Simulation summary

AlSb (F-43m) with C on 6.25% of the Sb sites (1.1×10²¹ cm⁻³), periodic array of neutral dopants, at the undoped r2SCAN+rVV10 lattice, no spin-orbit coupling; HSE06 on r²SCAN geometries (remark: this method missed its lab check); m*_opt (holes) 0.437 mₑ; unscreened plasma frequency 1.84 eV
2H-MoS2 (P63/mmc) substitutionally doped with phosphorus to 5.8×10²⁰ cm⁻³ (1.56% of the sulfur sites), bulk layered compound, periodic impurities in the neutral charge state, lattice vectors from r2SCAN+rVV10 before doping, SOC off; r²SCAN on r²SCAN+rVV10 geometries (remark: the same calculation in HSE06 missed its lab check); m*_opt (holes) 0.904 mₑ; unscreened plasma frequency 0.937 eV
Ge-doped GaP (F-43m, 6.25% of P sites substituted, 1.5×10²¹ cm⁻³), neutral dopants in a periodic supercell, undoped r2SCAN lattice parameters, without SOC; TASK on r²SCAN geometries (remark: the same calculation in HSE06 missed its lab check; the mass is rough, as the band is strongly mixed); m*_opt (holes) 0.450 mₑ; unscreened plasma frequency 2.17 eV
heavily doped CdTe (F-43m) with 6.25% substitution of Te by Sb ([Sb] = 9.0×10²⁰ cm⁻³), periodic impurity array (q = 0), undoped r2SCAN+rVV10 latt. params., w/o SOC; TASK on r²SCAN geometries (remark: the same calculation in HSE06 missed its lab check; the mass is rough, as the band is strongly mixed); m*_opt (holes) 0.625 mₑ; unscreened plasma frequency 1.41 eV
ZnSe (F-43m) with Cu on 6.25% of the Zn sites (1.4×10²¹ cm⁻³), periodic array of neutral dopants, at the undoped r2SCAN lattice, no spin-orbit coupling; r2SCAN (remark: the same calculation in HSE06 missed its lab check; the band is ill-defined at some k-points; the mass is rough, as the band is strongly mixed); m*_opt (holes) 0.834 mₑ; unscreened plasma frequency 1.51 eV
Si3Ge (P-4m2) with a substitutional Tl concentration of 7.5×10²⁰/cm³ (2.08% of Si lattice sites), ordered alloy, charge-neutral dopants repeated periodically, Si_2Ge_2-coordinated site, cell at the pristine-host r2SCAN lattice, site symmetry mm2 (C2v), spin-orbit omitted; HSE06 on r²SCAN geometries (remark: this method missed its lab check; another form is close in energy, and other methods may prefer it; the band is ill-defined at some k-points; the mass is rough, as the band is strongly mixed); m*_opt (holes) 0.358 mₑ; unscreened plasma frequency 1.70 eV
heavily doped GaP (F-43m) with 1.56% substitution of Ga by Mg ([Mg] = 3.9×10²⁰ cm⁻³), neutral dopants in a periodic supercell, undoped r2SCAN lattice parameters, without SOC; TASK on r²SCAN geometries (remark: the same calculation in HSE06 missed its lab check); m*_opt (holes) 0.448 mₑ; unscreened plasma frequency 1.09 eV